Au₄In₃Sb₃ in P3m1, trigonal was studied in r2SCAN meta-GGA, where its net moment equals 0.0 μB per atom. Within HSE06 hybrid DFT, LiZnGaAs₂ in P-4m2, tetragonal is found to have a theoretical band gap of 1.1 eV. The (110) surface of Heusler Pd₂HfAl (sites: 1) was studied in RPA, on RPBE's structures, where its adsorption energy of H in the RPA equals -0.42 eV. BaThO₃ (barium thorate) in Pnma, orthorhombic was studied in r2SCAN meta-GGA, where its shear modulus equals 52 GPa and its Young's modulus equals 136 GPa.